Simulation summary

Within DD-PBE0, O interstitial in amorphous InGaZnO4 (at a site where it rests at charge 0 as a peroxide ion, with O bonded to In at 2.12 Å, In at 2.16 Å, and O bonded to In at 2.11 Å) (remark: a learned potential made the glass; not checked against measurements, and a related check on crystals missed; a single hole may be bound too weakly; one site in one model) is found to have an acceptor level (0/−1) below Ec of 1.33 eV, a double acceptor level (−1/−2) below Ec of 1.65 eV, an acceptor ionization energy (0/−1) of 2.19 eV and a double acceptor level (−1/−2) above Ev of 1.86 eV.